Calculated properties

Within LC-ωPBE-D3(BJ)/SMD//B3LYP-D4, Al–N bond cleavage in AlCl2(H2O)-NHAl(OH)2(H2O) (a cluster model of AlN) by HF in aqueous solution (extra explicit waters: 3, etchant: 1 M, path: new group binds to the metal first) (remark: this method missed its lab check; the metal has fewer neighbors than in many solids, so may react far more easily than its film; the metal may hold too few waters; ωB97M-V's barriers on metals are below measured ones; forms with a further bridge, which can be much lower, were left out) is found to have a Gibbs free energy barrier at 25 °C (largest rise from the reactants or any preceding minimum) of 63.8 kJ mol⁻¹ and a log10 of the per-bond transition state theory rate in s⁻¹ at 25 °C in 1 M etchant of 1.6.

Within optB88-vdW//rev-vdW-DF2, Zr(CH3CH(CH2)CH3)Cl3* → ZrCl3* + CH3CH(CH2)CH3* on the Al-terminated D0_23-ZrAl3(110) surface (remark: this method puts whole depositions too far uphill) is found to have a ΔrE for separately adsorbed species of 0.37 eV.

wurtzite GaN co-doped with Zn (8.33% of cation sites) and Ge (8.33% of cation sites) (cell relaxed to zero stress, single Ga40Zn4Ge4N48 SQS, lowest-energy polarization inversion path found with no imposed uniformity, 48 f.u.) was studied in r2SCAN+rVV10, where its saddle-point volume per cation site equals 23.22 Å^3, its c/a ratio at the transition state equals 1.647 and its theoretical energy band gap (at the transition state) equals 1.74 eV.

Within r2SCAN molecular dynamics, one impact of a neutral 25 eV O atom on clean Cu(111) (incidence ⊥ surface, two top-layer Cu atoms 0.71 and 1.90 Å off the incident axis, slab T = 0 K, depth from the top host atom (+ below, − above)) (remark: one trajectory, not a mean) is found to have a projectile depth in the 0.5 fs snapshot of -2.81 angstrom, a projectile depth in the 4.1 fs snapshot of -2.18 angstrom, a projectile depth in the 7.6 fs snapshot of -1.55 angstrom, a projectile depth in the 11.3 fs snapshot of -0.93 angstrom, a projectile depth in the 12.6 fs snapshot of -0.77 angstrom and a projectile depth in the 16.1 fs snapshot of -0.58 angstrom.

Within DD-PBE0 on HSE06 geometries, Hf on La's site next to a vacancy of O in hexagonal La2O3 (P-3m1) (charge -2, spin 3/2, on the O site with 4 La at a mean 2.39 Å, about C3v symmetry, nucleus: La with 7 O at 2.39 to 2.79 Å, 3.87 Å from the atom with the most spin, mean of 3 alike) (remark: the ground state is unsure) is found to have a spin-up minus spin-down electron count in the atom's Voronoi cell of 0.033 electrons.

Within rev-vdW-DF2//r2SCAN+rVV10, the reaction SnH3* → SnH2* + H* (decomposition of an adsorbed fragment; the group's H moves to a surface Si atom that is three or more bonds from its site, and its Sn atom bonds to a surface Si atom that is two bonds from its site) at the two atoms of one dimer (Si-SnH3 and Si-H) on otherwise adsorbate-free Si(001)-(2×1) (2.36 nm² surface cell) (remark: not checked against measurements; a state with two lone dangling bonds may have a lower, spin-polarized form) is found to have a reaction energy of -0.85 eV.

Within r2SCAN molecular dynamics, one impact of a neutral 25 eV He atom on clean W(100) (incidence ⊥ surface, two top-layer W atoms 1.21 and 1.58 Å off the incident axis, slab T = 0 K, depth from the top host atom (+ below, − above)) (remark: one trajectory, not a mean) is found to have a projectile's kinetic energy 0.4 fs into the simulation of 24.95 eV, a projectile's kinetic energy 2.3 fs into the simulation of 24.81 eV, a projectile's kinetic energy 4.1 fs into the simulation of 24.44 eV, a projectile's kinetic energy 6 fs into the simulation of 23.37 eV, a projectile's kinetic energy 8 fs into the simulation of 19.06 eV and a projectile's kinetic energy 10.3 fs into the simulation of 15.04 eV.

Within transition-state theory on r2SCAN+rVV10, an isolated Cu adatom at the A step of stepped Os(0001) (square microfacet) (remark: this method missed its lab check on barriers; only a scale, as the barrier is under 3 kT) is found to have a terrace hopping rate per path at 400 °C of 1.4e+11 s⁻¹.

Within rev-vdW-DF2, a two-layer SnSSe on SnS2 heterostructure in the AbC AcB stacking, with S-Sn-Se sequence from the bottom in the top layer (atomic planes listed from the bottom, A/B/C for anions, layers strained to share one in-plane unit cell) (remark: not checked against measurements; sensitive to the choice of valence shells) is found to have a van der Waals gap (distance between facing atomic planes) of 2.916 angstrom.

Al(CH3)2Cl* → Al(CH3)Cl* + CH3* on F-precovered (11.9 nm⁻²) Al/Rh-terminated RhAl(110) (surface cell area 1.01 nm²) was studied in RPBE//rev-vdW-DF2 (remark: the layer has a lower arrangement that the search missed; the saddle has no imaginary mode on a rigid slab; the surface itself rearranges; the layer rearranges into a higher form than its reference, and a lower one may exist; may include a further rebuilding of the surface; it binds differently on the clean surface), where its transition-state energy relative to that on the clean surface, both referenced to the gas phase equals 0.46 eV.

Within DD-PBE0 on HSE06 geometries, Cl on O's site next to N on O's site in monoclinic ZrO2 (P21/c) (charge -1, spin 1/2, on the O site with 4 Zr at a mean 2.21 Å and the O site with 3 Zr at a mean 2.09 Å, about C1 symmetry, nucleus: Zr with 6 O at 2.10 to 2.28 Å and 1 Cl at 2.42 Å, with the most spin) (remark: not checked against measurements) is found to have a ⁹¹Zr nuclear quadrupole coupling constant (NQCC) of -23.6 MHz.

Within optB88-vdW on rev-vdW-DF2 geometries, an ordered monolayer of the silanetriol C6H8O3Si (O-H* + R-Si(OH)3 → O-Si(OH)2R* + H2O, R = phenyl) on hydroxylated rutile SnO2(110), with 4.7 terminal OH and 4.7 bridging OH per nm² (remark: not checked against measurements; sensitive to the slab's thickness; the silanes aren't cross-linked; a small difference, which magnifies errors; at one density or more, includes a rearrangement of the surface) is found to have a ΔE per added molecule (3.11 → 4.66 molecules/nm², ΔE < 0 favorable) of -0.1 eV.

Within HSE06 on r2SCAN geometries, a Zn atom (bonded to 4 O; to 5 O without the defect; 3.98 Å from the defect) at an O vacancy holding two H (charge 0; as two H on metals; the missing O was bonded to 1 Ga and 3 Zn; nearest metals Zn at 2.0 Å, Ga at 2.2 Å, Zn at 2.3 Å, Zn at 2.3 Å and Ga at 3.3 Å) in amorphous Ga-Zn oxide (Ga:Zn = 1:2) (remark: such values missed their lab check; a learned potential made the glass) is found to have a zinc-67 quadrupolar coupling C_Q of 18.9 MHz.

The Mg_Si–H_i complex in 4H-SiC (ground-state configuration in each charge state) was studied in DD-r2SCAN (remark: not checked against measurements), where its V_rel (q = +1, EF = VBM) equals 9.1 Å^3, its V_rel (q = +1, EF = CBM) equals 9.6 Å^3, its linear strain dependence of the formation energy under in-plane biaxial tension on (001), defect charge +1, Fermi level pinned at the valence band edge equals -300 meV/%, its strain derivative of the defect formation energy for uniaxial stress along [100] (tensile strain positive), charge state +1, EF at the VBM, minimum over defect orientations equals -122 meV/% and its max. dE_f/dε over orientations (uniaxial stress ∥ [100], tensile ε > 0, q = +1, EF = E_VBM) equals -114 meV/%.

MoO2(acac)2 adsorbed on Mo(110) precovered with 14.3 Zn per nm² (1.75 nm² cell, acac: acetylacetonate) was studied in rev-vdW-DF2 (remark: this method missed its lab check on clean surfaces; an adsorbed state may be short-lived; it binds differently on the clean surface), where its ΔΔE_ads vs. clean surface (positive = weaker binding) equals 4.32 eV.

An ordered monolayer of the phosphonic acid C8H19O3P (R-PO(OH)2 → RPO3* + H2, R = octyl) on clean Rh(111) (molecular coverage 4.6 nm⁻², 2 per periodic cell) was studied in rev-vdW-DF2 (remark: this kind of calculation missed its lab check; such tilts were far too large), where its mean chain tilt from the substrate normal equals 36 degrees.

Within r²SCAN, an extra C atom in amorphous Ta50C25N25 (in one cell, at the highest saddle of the easiest endless path, with nearby atoms C 1.48, Ta 2.05, Ta 2.08, Ta 2.15 Å away) (remark: a learned potential made the glass; no mode is imaginary here, as the unstable one also moves the host) is found to have a C vibrational frequency (frozen host, lowest of three modes) of 156 cm⁻¹, an intermediate of the three vibrational eigenfrequencies of the C atom in a static host of 705 cm⁻¹ and a highest of the three C vibrational frequencies with host atoms fixed of 775 cm⁻¹.

Within PBEsol ΔSCF on HSE06 geometries, an N atom (bonded to 1 H at 1.01 Å and 3 Ga at 1.95 Å; bonded to the added H; 6.3 Å into the Al0.25Ga0.75N from the interface at the Ga face (0001) of GaN) at interstitial H (charge +1; 5.3 Å into the Al0.25Ga0.75N from the interface at the Ga face (0001) of GaN) in a stack of pseudomorphic Al0.25Ga0.75N on GaN(0001) (remark: atoms' shifts narrowly missed their lab check; one small model of the interface; the alloy is an ordered stand-in; includes this model's interface dipole) is found to have an EB(N 1s) − ⟨EB⟩(N 1s inside defect-free GaN) of 1.02 eV, a N 1s binding energy shift due to initial-state effects, relative to the line averaged over the GaN interior before the defect is introduced of 0.61 eV and a N 1s core-level shift due to final-state screening, measured from the interior average of the GaN with the defect absent of 0.41 eV.

Zn on V's site in V2N (P-31m) was studied in RPBE on r2SCAN geometries (remark: not checked against measurements), where its heat of solution of zinc (references: bulk Zn and bulk V) equals 2.58 eV.

Within ωB97M-V//PBE0-D3(BJ), the gas-phase reaction Mo(CO)5(PH3) → Mo(CO)5 + PH3 (remark: this method missed its lab check) is found to have a reaction Gibbs free energy at 500 K and 1 bar of 63 kJ mol⁻¹ and a reaction Gibbs free energy at 700 K and 1 bar of 33 kJ mol⁻¹.

The etch step (*Ge)(*Si)GeCl2 + H(g) → (*Si)GeHCl2 + *Ge• (H• breaking the Ge-Ge back bond; once the site has reacted with 1 Cl2) on Si0.5Ge0.5(100)-2×1 with one Cl saturating the dangling bond of each dimer atom (at a site with one Ge that starts bonded to Cl at 2.18, Cl at 2.27, Si at 2.44 and Ge at 2.52 Å, whose 2.52 Å bond breaks, 1.22 nm² cell) was studied in RPBE//r2SCAN+rVV10 (remark: not checked against measurements; includes the strain of a crowded layer; one random arrangement of the alloy; other bonds change too), where its reaction energy from separated reactants to product equals -1.41 eV.

Within r2SCAN ΔSCF, a Ti atom (bonded to 3 N at 2.07 to 2.13 Å, 1 O at 2.16 Å and 1 Hf at 3.43 Å; 2.0 Å from the defect's centre; in the electrode's outer plane that the polarization points away from) at an O vacancy (1.4 Å outside the electrode's outer plane that the polarization points away from) in a stack of TiN(111)/Hf0.5Zr0.5O2/TiN(111) heterostructure with an orthorhombic Hf0.5Zr0.5O2 layer (remark: atoms' shifts narrowly missed their lab check; one small model of the interface; the stack's own moments are left out) is found to have a Ti 2p3/2 BE (vs. EF, calibrated to one measured line) of 454.74 eV and a Ti 2p XPS chemical shift from the mean line of the electrode interior in the defect-free stack of -0.37 eV.

Within r²SCAN, a W_i center in ordered In0.5Al0.5P (P-4m2) (remark: the spin is unsure; a lower state may be missing) is found to have a W site-projected magnetic moment inside the PAW augmentation sphere, defect charge +3 of 1.62 Bohr magnetons, a W site-projected magnetic moment inside the PAW augmentation sphere, defect charge +2 of 1.42 Bohr magnetons and a W site-projected magnetic moment inside the PAW augmentation sphere, defect charge +1 of 0.70 Bohr magnetons.

Within PBEsol, the band of the skeletal bend at N bonded to two C and Hf (mixed with the skeletal bend at Hf bonded to five N; 3 modes per cell) at the reacting site after the step N-H* + Hf(NEtMe)4 → N-Hf(NEtMe)3* + HNEtMe on NH2/NH-terminated β-Si3N4(0001) (6.0 NH2 nm⁻², 6.0 NH nm⁻²) (cell area 1.5 nm²) (remark: not checked against measurements; the product may have lower forms; rough, from few k-points) is found to have an IR intensity per cell summed over both in-plane directions of 110 km/mol.

a SnSSe (S-Sn-Se from the bottom) on ZrS2 bilayer with both layers on AbC sites (atomic planes listed from the bottom, A/B/C for anions, layers strained to share one in-plane unit cell) was studied in r2SCAN+rVV10 (remark: not checked against measurements), where its van der Waals gap (distance between facing atomic planes) equals 3.004 angstrom, its ΔV (top vacuum − bottom vacuum) equals 270.4 mV, its interlayer shear mode of rigid layers equals 18.7 cm⁻¹, its LB mode frequency (rigid-layer approximation) equals 34.0 cm⁻¹ and its net electron gain of the top layer from the bottom layer equals 1.26 ×10¹² cm⁻².

AlMe2(OiPr) adsorbed on fluorinated bixbyite Y2O3(111), with 3.1 bridging F per nm² (non-dissociative adsorption, θ = 0.52 nm⁻²) was studied in r2SCAN+rVV10, where its shortest O-Y bond length between adsorbate and surface equals 2.34 angstrom, its shortest Al-O bond length between adsorbate and surface equals 1.80 angstrom, its largest change in aluminum-oxygen bond length on adsorption equals 0.128 angstrom and its largest change in aluminum-carbon bond length on adsorption equals 0.038 angstrom.

H2O2 cleavage of the Ga-N bond in Ga(NH2)2(NH3)-NHGa(NH2)2(NH3), a cluster model of GaN, in aqueous solution, with the O-O bond of H2O2 left intact (extra explicit waters: 3, etchant: 1 M, path: new group binds to the metal first) was studied in ωB97M-V/SMD//B3LYP-D4 (remark: this method missed its lab check; the metal has fewer neighbors than in many solids, so may react far more easily than its film; the metal may hold too few waters; ωB97M-V's barriers on metals are below measured ones; forms with a further bridge, which can be much lower, were left out), where its gas-phase electronic term ΔE‡_gas of the Gibbs energy of activation at 25 °C equals 33.2 kJ mol⁻¹, its ΔΔG‡_solv (continuum model, 25 °C) equals 16.5 kJ mol⁻¹, its zero-point correction to the Gibbs free energy barrier at 25 °C equals -6.0 kJ mol⁻¹, its ΔH_therm contribution to ΔG‡(25 °C) equals -1.7 kJ mol⁻¹ and its −TΔS contribution to ΔG‡ at 25 °C equals 3.0 kJ mol⁻¹.

A Mo atom (bonded to 2 O and 2 Cl, and to O of the surface) of intact adsorbed MoO2Cl2 on aminated monoclinic HfO2(001), with 3.8 bridging NH2 and 3.8 bridging OH per nm² (coverage 0.95 per nm²) was studied in PBEsol ΔSCF on r2SCAN+rVV10 geometries (remark: its lab check passed, but had no case like this; the surface is metastable, as it has a lower form; its calibration, in a metal, may not carry over; less sure, as electrons probably drifted into a level that the hole pulls down; functionals disagree widely; less sure for a transition metal in a compound), where its BE(Mo 3d5/2) relative to E_vac of the surface prior to adsorption (single-line experimental calibration) equals 236.34 eV.

Within CCSD(T) with a fixed core hole on r2SCAN+rVV10 geometries, an F atom (bonded to Cl; F-Cl 1.71 Å; one of 2 alike) of gaseous chlorine trifluoride (ClF3) (molecule in vacuo) is found to have a F 1s core-level shift (CLS) from the line of F bound to H in gas-phase HF of -2.19 eV.

Within RPBE//r2SCAN+rVV10, the reaction SiH3* → SiH2* + H* (decomposition of an adsorbed fragment; the group's H moves to a surface Ga atom that is two bonds from its site, and its Si atom bonds to a surface As atom that is three or more bonds from its site) at two bonded surface atoms (Ga-SiH3 and As-H) on otherwise adsorbate-free GaAs(110) surface (1.35 nm² surface cell) (remark: not checked against measurements) is found to have a reaction energy of 0.33 eV and a reaction energy for forming the product at the most favorable site found of 0.19 eV.

Within HSE06 on r2SCAN geometries, hydrogen-doped TiO2 in the anatase (I41/amd) structure (H on 3.12% of O sites, 1.8×10²¹ H atoms per cm³) (non-SOC calculation, ordered array of neutral impurities, host at its undoped r2SCAN lattice constants) (remark: not checked against measurements) is found to have a Fermi velocity relative to that of the undoped band, corrected for supercell zone folding of 0.94, a Bloch spectral weight of the unfolded band at the Fermi level EF of 95 %, a relative H weight in the band's Fermi-surface states of 0.0 % and a replaced-atom character of the undoped band at the Fermi surface of 0.1 %.

The 12 O atoms (those within 4 Å of the defect) at an O vacancy (charge +2; the missing O was bonded to 4 In; nearest metals In at 2.5 Å, In at 2.6 Å, In at 2.7 Å, In at 2.8 Å and Ga at 2.9 Å) in indium gallium oxide (amorphous, 3 In per 1 Ga) was studied in r²SCAN (remark: not checked against measurements; a learned potential made the glass; without the cell's charged background, about 0.2 eV higher per unit of positive charge), where its average initial-state O 1s core-level binding energy shift relative to the same atoms in the defect-free structure equals 0.07 eV.